Computed values

| Formula | Space group | System | Functional | Remark | Result |
|---|---|---|---|---|---|
| amorphous In-Ga-Zn oxide (In:Ga:Zn = 5:1:3) | - | In atom (neighbours O at 2.07, 2.10, 2.15, 2.16 and 2.17 Å; nearest metal Zn at 2.97 Å; 5.2 Å from the defect) at an O vacancy (charge +1; the missing O was bonded to 2 In and 2 Zn; nearest metals Zn at 2.0 Å, Zn at 2.0 Å, In at 2.5 Å, In at 2.7 Å and Zn at 2.8 Å) | HSE06 on r2SCAN geometries | not checked against measurements; a learned potential made the glass; it may ionize in a larger cell; this method's Ga and In couplings were 30 to 70% too small in two measured radicals; the isotropic part lacks core polarization; this form is never the stable one in HSE06 | A_iso(¹¹⁵In) 95.0 MHz; principal value of A(¹¹⁵In) with the smallest magnitude 93.0 MHz; ¹¹⁵In HFCC (intermediate-magnitude principal component) 93.0 MHz; ¹¹⁵In A-tensor principal value (largest by absolute value) 100 MHz |
| gas-phase dissociation Se(SMe)2⁻ → Se(SMe)⁻ + SMe | - | - | ωB97M-V//ωB97X-D3(BJ) | not checked against measurements | D(0 K) 1.00 eV |
| slab model of the orthorhombic Pca21 Hf0.5Zr0.5O2 (101) surface (free-standing, 6 cation layers) | - | P ∥ c, alt. Hf/Zr planes, F⁻ ads. on (+) face, O swapped for F on (−) face, 1 each per 37 Å² | r2SCAN+rVV10 | not checked against measurements | mean QTAIM charge of the cations in cation plane 1 from the surface at the positive end of the polarization 2.63 e; mean QTAIM charge of the cations in cation plane 2 from the surface at the positive end of the polarization 2.66 e; mean QTAIM charge of the cations in cation plane 3 from the surface at the positive end of the polarization 2.67 e; mean QTAIM charge of the cations in cation plane 4 from the surface at the positive end of the polarization 2.67 e; mean QTAIM charge of the cations in cation plane 5 from the surface at the positive end of the polarization 2.67 e; mean QTAIM charge of the cations in cation plane 6 from the surface at the positive end of the polarization 2.62 e |
| polar orthorhombic ZrO2 (space group Pca2₁) | - | (011)-oriented film, ε = +2% (biaxial), monodomain, x1 along the long cell axis, x3 along P referenced to fluorite | r2SCAN | not checked against measurements | substrate-clamped piezoelectric constant d33,f in the out-of-plane direction -3.21 pm/V |
| zinc-blende Si0.5Ge0.5 | - | diffusion of interstitial S, an ordered alloy, path: the lowest for long-range travel, charge 0 | HSE06 | not checked against measurements | diffusion energy barrier 1.64 eV |
| YAuSi | P63/mmc, No. 194 | after r2SCAN structural relaxation | LAK | - | specific Sharvin conductance, (0001) plane 0.327 ×10¹⁵ S/m²; specific Sharvin conductance, (10-10) plane 0.332 ×10¹⁵ S/m²; specific Sharvin conductance, (11-20) plane 0.328 ×10¹⁵ S/m²; specific Sharvin conductance, (10-11) plane 0.334 ×10¹⁵ S/m² |
| GaAs (F-43m) with S replacing 3.12% of the As atoms (6.9×10²⁰ cm⁻³) | - | regularly spaced neutral dopants, constrained to the pristine r2SCAN cell, no SO coupling | r2SCAN | not checked against measurements | carrier group velocity at the Fermi surface divided by that of the pristine host band, corrected for the array's zone folding 0.94; unfolded spectral weight at the Fermi wave vector kF 76 %; fraction of the band's weight on sulfur at the Fermi surface 5.2 %; replaced-atom character of the undoped band at the Fermi surface 1.2 % |
| gas-phase reaction Sn(tBu)(NMe2)3 → Sn(tBu)(NMe2)2 + NMe2 | - | - | CCSD(T)//PBE0-D3(BJ) | not checked against measurements | bond dissociation enthalpy (BDE) at 298 K 249.3 kJ mol⁻¹ |
| CuAl | C2/m | Ru on Cu's site, the 4i Cu site whose nearest neighbor is Al at 2.49 Å, cell with β = 125° | RPBE | not checked against measurements | formation energy relative to the most stable Ru site in the extreme Cu-rich limit, where a native defect has zero formation energy 0.00 eV; formation energy relative to the most stable Ru site in the extreme Al-rich limit, where a native defect has zero formation energy 0.00 eV; formation energy relative to the most stable Ru site, at the midpoint of the chemical potential range 0.00 eV |
| wurtzite AlN | P63mc | Y on Al's site, charge 0, atom: Al with 4 N at 1.89 to 1.95 Å, 4.9 Å from the defect | PBEsol ΔSCF on r2SCAN geometries | such values missed their lab check, which had only other elements | EB(Al 2p) − EB(Al 2p, perfect crystal) 0.23 eV |
| SnTaS2 | P63/mmc, No. 194 | after r2SCAN structural relaxation | r2SCAN + Boltzmann transport with a constant relaxation time | this method missed its lab check on Hall coefficients for a constant mean free path; may not be converged; so anisotropic that a polycrystal's value can lie far from the mean | ordinary low-field Hall coefficient RH for B ∥ a at 295 K (negative for electrons) 2.33 ×10⁻¹⁰ m³/C; low-field ordinary Hall coeff. (295 K, B ∥ c, n-type negative) 0.043 ×10⁻¹⁰ m³/C; direction-averaged ordinary low-field Hall coefficient RH at 295 K (negative for electrons) 1.57 ×10⁻¹⁰ m³/C |
| diamond cubic Si | Fd-3m, No. 227 | Mo substitutional (Mo(Si)), charge state 0, 2 unpaired spins | PBEsol | from a small supercell, whose images affect the defect strongly | Mo–Si distance to the 4 nearest Si neighbors 2.42 Å; Mo–Si bond-stretching force constant (4 nearest Si neighbours) 9.3 eV/Å² |
| gas-phase dissociative electron attachment e⁻ + SeHEt → SeH⁻ + C2H5 | - | - | PBE0-D3(BJ)//ωB97X-D3(BJ) | not checked against measurements | minimum energy thermochemically required for the reaction at 0 K 0.50 eV |
| gas-phase reaction Hf(NMe2)3(OMe) → Hf(NMe2)2(OMe) + NMe2 | - | - | CCSD(T)//PBE0-D3(BJ) | not checked against measurements | bond dissociation enthalpy (BDE) at 298 K 392.6 kJ mol⁻¹ |
| a-InGaZnO4 (low density, 4.75 g/cc) | - | O atom (bonded to 1 In and 2 Zn; 3.21 Å from the defect) at an O vacancy (charge 0; the missing O was bonded to 3 In; nearest metals In at 1.9 Å, In at 2.0 Å, In at 3.0 Å, Zn at 3.3 Å and In at 3.6 Å) | LAK on r2SCAN geometries | such values missed their lab check; a learned potential made the glass | C_Q (e²qQ/h) of ¹⁷O 5.60 MHz |
| free-standing (110) slab of tetragonal (P42/nmc) HfO2 with 5 cation layers | - | symmetry-restricted bare slab, Miller indices for a 3.6 × 3.6 × 5.2 Å cell | one-shot HSE06 on r2SCAN+rVV10 orbitals and geometries | not checked against measurements | total energy of the corresponding bulk phase relative to the bulk m-phase (P21/c) 155.5 meV per cation |
| bare Ru(0001) | - | B atom (bonded to 3 Cl, and to 3 Ru of the surface) of intact adsorbed BCl3, coverage 0.99 per nm² | PBEsol ΔSCF on r2SCAN+rVV10 geometries | its lab check passed, but had no case like this; at best metastable, as a reacted form is lower | B 1s binding energy (referenced to the Fermi level, calibrated to one measured line) 191.94 eV |
| α-quartz SiO2 | P3221 | Hg on Si's site, in its lowest form at each charge | HSE06 | not checked against measurements | Ω_rel for q = -1 with EF at the valence-band maximum 23.3 Å^3; Ω_rel for q = -1 with EF at the conduction-band minimum 6.5 Å^3 |
| zinc-blende GaP | F-43m | interstitial H, charge +1, no free-carrier scattering, 1e20 defects/cm³ | PBEsol (partly with r2SCAN force constants) + T-matrix and Boltzmann transport | the same calculation in r2SCAN missed its lab check on dopants that give free carriers; the defect's scattering is probably a little low; rough, as an atom is too loosely held to be harmonic | mean phonon scattering rate at 0.5 THz due solely to defect-induced IFC changes 0.18 ns⁻¹; mean phonon scattering rate at 1 THz due solely to defect-induced IFC changes 6.2 ns⁻¹; mean phonon scattering rate at 1.5 THz due solely to defect-induced IFC changes 190 ns⁻¹; mean phonon scattering rate at 2 THz due solely to defect-induced IFC changes 74 ns⁻¹; mean phonon scattering rate at 3 THz due solely to defect-induced IFC changes 41 ns⁻¹ |
| shorted metal-ferroelectric-metal structure of Pca2_1 Hf0.5Zr0.5O2(111) with N-terminated MoN(0001) as top and bottom electrodes | - | single-domain ordered-alloy film of 6 cation layers, abrupt interfaces, NiAs-type MoN coherently strained to the film, cubic fluorite as the polarization reference | PBEsol on r2SCAN+rVV10 geometries | the same calculation in HSE06 missed its lab check; the electrode is strained by up to 5.4%; an electrode reconstructed | conduction-band offset from the electrode Fermi level (P away from the interface) 2.64 eV; n-type SBH (polarization into the interface) 2.42 eV; hole Schottky barrier height with polarization pointing away from the interface 1.36 eV; hole barrier Φh at the interface with positive bound polarization charge 1.59 eV |
| 4H-SiC | - | Mn on C's site, 4H polytype, quasi-cubic (k) C site, charge +2, 3 unpaired electrons, Mn relaxed off the site, like an interstitial beside a vacancy | r2SCAN | - | shortest Mn–C distance among the neighbors of Mn and of its initial site 2.09 Å; longitudinal spring constant between manganese and its nearest carbon atom among the neighbors of its relaxed and initial positions 6.5 eV/Å²; interatomic distance from Mn to each of its 2nd to 3rd nearest C among the neighbours of Mn and of its original site 2.10 Å; Mn–C bond-stretching force constant k (2nd–3rd closest C among the neighbours of Mn and of its original site) 6.1 eV/Å²; Mn–Si distance for the 3 nearest Si atoms among the neighbors of Mn and of its initial site 2.20 Å; longitudinal force constant between Mn and each of the 3 nearest Si atoms neighboring it or its starting site 12.4 eV/Å² |
| bimolecular gas-phase addition step NH3 + MoOCl4 → Mo(NH2)(OH)Cl4 | - | - | PBE0-D3(BJ)//ωB97X-D3(BJ) | not checked against measurements | ΔH‡ (298 K, singlet path, vs. separated reactants) 138.3 kJ mol⁻¹ |
| gaseous InCl(NH2)2 | - | name: diamidochloroindium | ωB97X-D3(BJ) | - | Hirshfeld charge on In 0.69 e; Hirshfeld charge on Cl -0.30 e; Hirshfeld charge on each NH2 ligand -0.20 e |
| Mn at the Σ5 (310)[001] symmetric tilt grain boundary in fcc Rh | - | 1.09 solute atoms per nm² | PBEsol | the same calculation in r2SCAN missed its lab check; the functionals disagree on the sign | E_seg at the most stable site (reference: most stable site in bulk Rh, negative = bound) 0.07 eV |
| hydrolytic cleavage of the silicon–oxygen bond of the SiO2 model compound Si(OSiH3)3-OH by H2O in an aqueous medium | - | pure water, 3 explicit water molecules added, via the associative pathway | ωB97M-V/C-PCM//B3LYP-D4 | this method missed its lab check | complexation free energy at 25 °C (reactant complex minus separated reactants) 18.9 kJ mol⁻¹; relative Gibbs energy of intermediate 1 (adduct, 25 °C, separated reactants = 0) 55.9 kJ mol⁻¹; Gibbs free energy of the second intermediate (adduct) relative to the separated reactants at 25 °C 87.0 kJ mol⁻¹; ΔG(INT3, adduct) vs. separated reactants at 25 °C 57.4 kJ mol⁻¹; Gibbs free energy change from the separated reactants to the product complex at 25 °C 21.7 kJ mol⁻¹ |
| gas-phase reaction Zn(OiPr)2 → ZnH(OiPr) + Me2CO | - | - | CCSD(T)//PBE0-D3(BJ) | not checked against measurements | enthalpy of activation at 298 K (one step) 134.3 kJ mol⁻¹ |
| β-Si3N4 | - | Sn atom occupying a Si lattice site (Sn(Si)), q = -2, Sn relaxed into a vacancy–Sn_i-like complex, phonon–electron scattering omitted, n_def = 1 × 10^20 cm^-3, directional avg. | PBEsol (partly with r2SCAN force constants) + T-matrix and Boltzmann transport | the same calculation in r2SCAN missed its lab check on dopants that give free carriers; the defect's scattering is probably a little low; this method makes the pure crystal's conductivity far too high | κL (300 K, boundary MFP 20 nm) 14.8 W/m·K; κL (300 K, boundary MFP 100 nm) 25.0 W/m·K; κL (300 K, boundary MFP 1000 nm) 36.8 W/m·K |
| the gas-phase dissociation AlMe2(tBu)⁻ → AlMe2⁻ + tBu | - | - | ωB97M-V//ωB97X-D3(BJ) | not checked against measurements; the ion is at best metastable | D(0 K) 2.10 eV |
| Ta substituting for Ti in amorphous TiSi | - | averaged over the different sites | r2SCAN | not checked against measurements; a learned potential made the glass; sites were chosen for an easy hop of the host's atom | dopant–vacancy pair binding energy, adjacent Ti vacancy, positive if attractive 0.01 eV; energy barrier for hopping into an adjacent Ti vacancy 1.23 eV; vacancy-mechanism activation energy referenced to Ti self-diffusion, ΔEm − Eb with Eb positive for attraction 0.31 eV |
| Sc-doped polar orthorhombic HfO2 (Pca2₁) with Sc on 6.25% of cation sites and charge-compensating vacancies on 1.56% of O sites | - | one Hf30Sc2O63 quasi-random supercell as a single-domain (111) film, equibiaxial strain of -2%, Voigt axes set with 1 on the long axis and 3 on the polarization vector counted from the fluorite structure | PBEsol | not checked against measurements | stiffness coefficient C11 421 GPa; stiffness coefficient C22 400 GPa; stiffness coefficient C33 396 GPa; stiffness coefficient C23 142 GPa; stiffness coefficient C13 141 GPa; stiffness coefficient C12 179 GPa |
| monoclinic As2Te3 | - | Cr atom occupying an As lattice site (Cr(As)), Wyckoff position 4i, 6-fold coordinated by Te at 2.87 Å on average, chemical potentials chosen to minimize the formation energy, μ_Cr = -1.18 eV and μ_As = 0 eV referenced to the elements | r2SCAN+rVV10 with HSE06 band edges | not checked against measurements | formation energy at the VBM for charge state 0 -0.02 eV; defect formation energy with EF halfway between the VBM and CBM -0.02 eV |
| bare Cu(100) | - | ordered monolayer of the phosphonic acid C2H7O3P (R-PO(OH)2 → RPO3H* + ½ H2, R = ethyl), 4.51 molecules per nm², 2 per cell | optB88-vdW on rev-vdW-DF2 geometries | this kind of calculation missed its lab check; such changes were mostly too negative; noisy by about 0.05 eV | ΔWF upon coating -1.33 eV |